Simulation summary

| crystal | symmetry | case | functional | remark | result |
|---|---|---|---|---|---|
| near-interface V_N–H defect in the Al₂O₃/GaN(0001) stack | - | depth 1.5 Å in the GaN, Ga-polar (0001) face against Al₂O₃, interface 1 | r2SCAN | one site in one model; shallow levels aren't counted; the passivant doesn't stay bonded at the defect; includes a wider rearrangement of the stack; its depth differs with its charge | lowest-energy charge state with the Fermi level at the GaN valence band edge 4 e; stable charge state at the CBM of GaN 0.00 e |
| amorphous In-Ga oxide (In:Ga = 1:2) | - | In atom (with a share of the trapped electrons; neighbours O at 2.09, 2.22, 2.28 and 2.32 Å; nearest metal In at 2.69 Å; 5.01 Å from the defect) at interstitial H (charge -1; as a hydroxyl; nearest metals Ga at 2.4 Å, Ga at 2.6 Å, In at 2.7 Å, Ga at 2.9 Å and In at 2.9 Å) | r2SCAN | such values missed their lab check, which had only other elements; a learned potential made the glass; metals trap two of the electrons, and in HSE06 such forms are almost never as stable as charge +1; includes a lasting rearrangement of the glass | ¹¹⁵In NMR quadrupolar coupling parameter C_Q -363 MHz; EFG asymmetry parameter η 0.44 |
| Si–O bond cleavage in the low-k organosilicate cluster model Si(OSiH₃)(CH₃)₂–OSiH₃ by F⁻ with NH₄⁺ in aqueous solution | - | microsolvated by 3 additional H2O, c(preassociated etchant) = 1 mol/L, associative path | ωB97M-V/SMD//B3LYP-D4 | this method missed its lab check | Gibbs free energy of the reactant complex relative to the separated reactants at 25 °C 36.2 kJ/mol; activation free energy from the separated reactants to the first transition state (Si–F bond formation) at 25 °C 63.7 kJ/mol; G(adduct intermediate) − G(separated reactants) at 25 °C 59.7 kJ/mol; G(TS2) − G(separated reactants) for the Si–O bond-breaking step at 25 °C 78.0 kJ/mol; G(product complex) − G(separated reactants) at 25 °C 54.4 kJ/mol |
| CH₂NH₂(a) → CHNH₂(a) + H(a) on Ti₅Si₃(0001)-Si/Ti | - | - | rev-vdW-DF2 | the program warned about an electronic state; the barrier may be too low, as DFT didn't follow the whole path | C-H bond length in the transition state (breaking bond) 1.96 Å; magnitude of the imaginary vibrational wavenumber at the saddle point, slab kept rigid 462 cm⁻¹; net adsorbate charge at the transition state from Bader analysis -1.09 e; zero-point vibrational energy correction to the forward reaction barrier -0.18 eV |
| the reaction Rh(cod)(Cp)* + O* → Rh(Cp)* + cyclo[CH(O)CH2CH2CHCHCH2CH2CH]* on Rh(211) precovered with 7.9 O per nm² | - | 1.78 nm² cell, cod: 1,5-cyclooctadiene | harmonic transition-state theory on optB88-vdW//rev-vdW-DF2 | the same calculation in rev-vdW-DF2 missed its lab check on clean surfaces' barriers; the surface itself rearranges; the layer rearranges into a higher form than its reference, and a lower one may exist; an adsorbate's ring lies on the surface, and has nearly left its metal; the barrier may be too high, as the path starts above the reactants' lowest state; the barrier may be too low, as DFT didn't follow the whole path; DFT didn't follow the whole path; may be too fast, as any rise to the separated fragments isn't counted | log10 of the forward rate coefficient in s⁻¹ per surface site at 200 °C, for unit coverages of the reactants -0.5; log10 of the forward rate coefficient in s⁻¹ per surface site at 300 °C, for unit coverages of the reactants 2.1; log10 of the forward rate coefficient in s⁻¹ per surface site at 400 °C, for unit coverages of the reactants 3.9 |
| HfZrO4 | Pc | W on Hf's site next to a vacancy of O, polar orthorhombic phase, Hf and Zr in alternate (001) planes, charge -1, spin 1/2, on the O site with 1 Hf and 2 Zr at a mean 2.11 Å, about C1 symmetry, nucleus: W with 5 O at 2.02 to 2.28 Å and 1 Zr at 2.81 Å, part of the defect and with the most spin | DD-PBE0 on HSE06 geometries | this charge is never the stable one; the ground state is unsure | N↑ − N↓ in the atom's Voronoi cell 0.813 electrons |
| β-Si₃N₄(0001) with surface densities of 6.0 nm⁻² OH and 6.0 nm⁻² NH, following replacement of 0.7 nm⁻² OH with Br | - | A = 1.50 nm² per surface cell | r2SCAN+rVV10 | the starting surface has a lower form | number of severed backbonds in the slab cell 0 |
| the reaction Al(CH3CH(CH2)CH3)2F* → Al(CH3CH(CH2)CH3)2* + F* on Al-terminated NiAl(100) | - | - | RPBE//rev-vdW-DF2 | - | activation energy from the adsorbed reactant 0.40 eV; ETS relative to the gas-phase reactant -0.55 eV |
| non-crystalline In–Ga–Zn oxide with [In]:[Ga]:[Zn] = 3:2:1 | - | O atom (bonded to 1 In, 1 Ga and 1 Zn; 3.15 Å from the defect) at interstitial H (charge -1; as a hydroxyl; nearest metals Ga at 2.3 Å, In at 2.3 Å, In at 2.6 Å, In at 2.9 Å and Ga at 2.9 Å) | HSE06 on r2SCAN geometries | such values missed their lab check; a learned potential made the glass; it may ionize in a larger cell; metals trap two of the electrons, and in HSE06 such forms are almost never as stable as charge +1 | electric quadrupole coupling constant C_Q of the O-17 nucleus 5.93 MHz |
| non-crystalline In–Ga–Zn oxide with [In]:[Ga]:[Zn] = 2:1:3 | - | O atom (neighbours In at 2.04 Å (which has 4 O), In at 2.13 Å (5 O), In at 2.18 Å (6 O)), defect-free quenched configuration #3, spectral broadening 1 eV, measured ZnO peak used as the energy calibration standard | LAK with a full core hole on r2SCAN geometries | not checked against measurements; a learned potential made the glass | O K-edge absorption cross section at the 1st of 3 peaks 0.66 Mb; maximum cross-section σ_max of O K-edge absorption peak 2 of 3 0.76 Mb; O K-edge XANES intensity at the top of peak 3 of 3 (as a cross section) 0.81 Mb |
| O vacancy plus H close to the interface between SiO₂ and a polar face of GaN | - | SiO₂/GaN interface #2 (N-polar, (000-1)), 1.4 Å on the amorphous SiO₂ side | HSE06 | one site in one model; shallow levels aren't counted; the passivant doesn't stay bonded at the defect; a nearby site is lower; a lower state of another sort isn't counted; includes a wider rearrangement of the stack | lowest-energy charge state with the Fermi level at the GaN valence band edge 3 e; stable charge state at the CBM of GaN 1 e |
| AlF₃ (aluminum fluoride) | - | knocked-on aluminum atom, α-AlF₃, 6 F neighbours, 176-atom supercell at 0 K, PKA direction [0.3 0.7 -1 0.59], 9° from the closest bond direction, impact parameter 0.3 Å with the F atom 1.8 Å ahead, single trajectory at E_PKA = 67.5 eV | r2SCAN | not checked against measurements | E_stored (relaxed defect configuration) 5.46 eV |
| Ru(acac)2(CO)2 adsorbed on Al/Ru-terminated RuAl(110) | - | acac: acetylacetonate | rev-vdW-DF2 | this method missed its lab check on binding energies | adsorption free energy in the harmonic approximation at 200 °C and 10 Pa -1.44 eV; adsorption free energy in the harmonic approximation at 300 °C and 10 Pa -1.06 eV; adsorption free energy in the harmonic approximation at 400 °C and 10 Pa -0.69 eV |
| the gas-phase dissociation SiCl3(hfac) → SiCl2(hfac) + Cl | - | hfac: hexafluoroacetylacetonato | PBE0-D3(BJ)//ωB97X-D3(BJ) | not checked against measurements | BDE at 0 K 2.31 eV |
| monoclinic ZrO2 | P21/c | F on O's site next to Hf on Zr's site, charge 0, spin 1/2, on the O site with 3 Zr at a mean 2.09 Å, about C1 symmetry, nucleus: Zr with 7 O at 2.09 to 2.28 Å, 3.37 Å from the atom with the most spin | r2SCAN on HSE06 geometries | hardly checked against measurements for such a metal; the orbital term is left out, and may be large; the isotropic part lacks core polarization; in a test radical the isotropic part was over 25% off the all-electron value | b(⁹¹Zr) (axial hf coupling, A∥ = a + 2b) -4.23 MHz |
| (101) α-cristobalite SiO₂ with an OCH₃ density of 4.9 nm⁻² | - | one impact of a neutral 50 eV Ar atom, incident along the normal, on a line that passes 2.00 Å from H 1.9 Å above the top and 1.51 Å from H 0.6 Å above the top, slab at 0 K, at the moment of the greatest force on the projectile | r2SCAN | not checked against measurements; one trajectory, not a mean | potential energy relative to the slab at rest and the projectile at infinity 27.25 eV |
| IrSi | Pnma | Cu migration by the vacancy mechanism, on Ir's site, paired with a vacancy of Ir, axes b < a < c | optB86b-vdW on r2SCAN geometries | the same calculation in r2SCAN missed its lab check; an upper bound | Q at fixed vacancy concentration 2.82 eV |
| bilayer of BP on WSSe in AbA Ac stacking (sites lettered from the bottom, anions upper case, WSSe as S-W-Se from the bottom) | - | anion positions in capital letters, lowest plane first, strained to remove the lattice mismatch | rev-vdW-DF2 | not checked against measurements; sensitive to the choice of valence shells | total energy relative to AbA Ba stacking 28.38 meV per unit cell; interlayer gap Δz between the interfacial atomic planes 3.776 Å |
| the product complex of the gas-phase ligand exchange Nb(CH3)2Cl3 + Al(CH3)3 → Nb(CH3)3Cl2 + Al(CH3)2Cl | - | singlet | PW6B95-D3(BJ)//ωB97X-D3(BJ) | not checked against measurements | ΔH(298 K) relative to separated reactants -82.0 kJ/mol |
| indium zinc oxide (amorphous, 5 In per 1 Zn) | - | In atom (bonded to 5 O and 1 H; to 6 O without the defect; 2.20 Å from the defect) at an O vacancy holding one H (charge +1; as H on metal; the missing O was bonded to 3 In; nearest metals In at 2.0 Å, In at 2.3 Å, In at 2.3 Å, Zn at 3.0 Å and In at 3.4 Å) | r2SCAN | such values missed their lab check, which had only other elements; a learned potential made the glass | ¹¹⁵In NMR quadrupolar coupling parameter C_Q -328 MHz; EFG asymmetry parameter η 0.28 |
| 3C-silicon carbide | F-43m | C-N pair (C_Si–N_C), 3C polytype, charge 0, spin 1/2, about C3v symmetry, nucleus: C with 1 C at 1.56 Å and 3 Si at 1.91 to 1.94 Å, 1.56 Å from the atom with the most spin, mean of 3 alike | PBEsol on HSE06 geometries | - | carbon-13 contact hyperfine coupling -3.27 MHz; b(¹³C) (where A∥ = a + 2b) 1.15 MHz; N↑ − N↓ in the atom's Voronoi cell 0.016 electrons |
| gallium zinc oxide (amorphous, 2 Ga per 1 Zn) | - | O atom (bonded to 2 Ga and 1 Zn; 3.24 Å from the defect) at an O vacancy (charge 0; the missing O was bonded to 2 Ga and 2 Zn; nearest metals Zn at 1.6 Å, Zn at 1.6 Å, Ga at 1.9 Å, Ga at 2.5 Å and Ga at 3.5 Å) | LAK on r2SCAN geometries | such values missed their lab check; a learned potential made the glass | electric quadrupole coupling constant C_Q of the O-17 nucleus 4.85 MHz |
| non-crystalline In–Ga–Zn oxide with [In]:[Ga]:[Zn] = 5:1:6 | - | O atom (bonded to 1 In and 3 Zn; 2.82 Å from the defect) at two interstitial H from a split H2 (charge 0; as one H on metal and a hydroxyl; the metals nearest to either H are Zn at 1.7 Å, Zn at 1.8 Å, In at 2.7 Å, Zn at 2.7 Å and Zn at 2.7 Å) | r2SCAN | such values missed their lab check; a learned potential made the glass | electric quadrupole coupling constant C_Q of the O-17 nucleus -2.26 MHz; EFG asymmetry parameter η 0.51 |
| gallium zinc oxide (amorphous, 5 Ga per 1 Zn) | - | O atom (neighbours Ga at 1.77 Å (which has 4 O), Ga at 1.79 Å (4 O)), defect-free quenched configuration #2, spectral broadening 1 eV, measured ZnO peak used as the energy calibration standard | r2SCAN with half a core hole | not checked against measurements; a learned potential made the glass | O K-edge absorption cross section at the 1st of 3 peaks 0.94 Mb; maximum cross-section σ_max of O K-edge absorption peak 2 of 3 1.03 Mb; O K-edge XANES intensity at the top of peak 3 of 3 (as a cross section) 0.61 Mb |
| saddle point for S migration into the Mo(111) surface | - | 1.9 S atoms/nm², between the most stable surface site and the most stable site 2.15–4.3 Å below the surface | rev-vdW-DF2 | the saddle leads to a state with a displaced host atom | smaller of the two sulfur normal-mode frequencies transverse to the reaction path with the host immobilized 413 cm⁻¹; larger of the two sulfur normal-mode frequencies transverse to the reaction path with the host immobilized 500 cm⁻¹ |
| gaseous SiMe3(hfac) | - | name: (hexafluoroacetylacetonato)trimethylsilane | binary-encounter-Bethe (BEB) theory on Hartree-Fock orbitals with an ωB97M-V threshold | not checked against measurements | total electron ionization cross section at 12 eV 0.220 Å²; total electron ionization cross section at 15 eV 1.19 Å²; total electron ionization cross section at 20 eV 4.91 Å²; total electron ionization cross section at 30 eV 12.9 Å²; total electron ionization cross section at 50 eV 21.5 Å²; total electron ionization cross section at 70 eV 24.6 Å² |
| the third transition state in the aqueous cleavage of the Si-N bond of Si(NH2)2(OH)-N(SiH3)2 (a cluster model of silicon nitride) by HF with HCl | - | 3 further explicit waters, etchant at 1 mol/L, its parts already together, associative path; at this point: Si-O forms | ωB97M-V/SMD//B3LYP-D4 | - | Wiberg bond index of the Si–N bond to the leaving group 0.69; IAO-derived charge of the silicon center 1.83 e; IAO atomic charge on the departing N atom -1.34 e; WBI(Si–O, forming) 0.08 |
| H-terminated Si(001)-(2×1) under +1.5% biaxial strain | - | neutral Sb atom on Si's site, lateral cell size 2.44 nm² | RPBE//r2SCAN+rVV10 | r2SCAN+rVV10 missed its lab check; a state is metallic, and so sensitive to the k-mesh | E_seg(9→6), negative if favourable 0 eV; segregation energy from the ninth atomic layer to the top atomic layer, with that site's H gone to the gas as ½ H2 (negative if favourable) -1.39 eV |
| a Ga vacancy near the interface of Al2SiO5 on GaN(0001) | - | 4.1 Å into the GaN from interface 2, the N face, (000-1), of GaN against Al2SiO5, at a site bonded to 4 N, Fermi level at the VBM of GaN, against α-Ga | HISS | one site in one model; a nearby site is lower; a lower state of another sort isn't counted; a hybrid's energy for a metal is a doubtful reference; not checked against measurements | formation energy of the -3 charge state 14.97 eV |
| hydroxylated (-111) surface of monoclinic HfO₂ (2.3 terminal OH/nm², 2.3 bridging OH/nm², 2.3 H₂O/nm²) | - | surface Hf atom (bonded to 7 O; 2.0 Å below the adsorbate-free surface's top heavy atom) beside intact adsorbed Hf(NMe2)4, adsorption density 0.76 nm⁻² | PBEsol ΔSCF on r2SCAN+rVV10 geometries | its lab check passed, but had no case like this; its calibration, in a metal, may not carry over; at best metastable, as a reacted form is lower; a bond of the surface opens; less sure for a transition metal in a compound | EB(Hf 4f7/2) (adsorbate-free surface E_vac = 0, calibrated to one experimental line) 20.71 eV |
| wurtzite aluminum nitride | P6₃mc | Mg-vacancy pair (Mg_Al–V_Al), charge -1, spin 3/2, about Cs symmetry, nucleus: Al with 4 N at 1.83 to 1.90 Å, 3.88 Å from the atom with the most spin, mean of 2 alike | r2SCAN on HSE06 geometries | the isotropic part lacks core polarization | ²⁷Al isotropic hyperfine coupling constant -7.62 MHz; ²⁷Al dipolar hyperfine coupling b (A∥ = a_iso + 2b) 0.34 MHz |
| bare Pt(111) facet | - | reaction NH2* → NH* + H* (ligand's decomposition on a metal; following NH3 → NH2* + H), lateral cell area of 1.07 nm² | transition-state theory on rev-vdW-DF2//r2SCAN+rVV10 | not checked against measurements; its electronic state is in doubt | log10(k/s⁻¹) at 100 °C -1.2; log10(k/s⁻¹) at 200 °C 1.9; log10(k/s⁻¹) at 300 °C 3.8; log10(k/s⁻¹) at 400 °C 5.2 |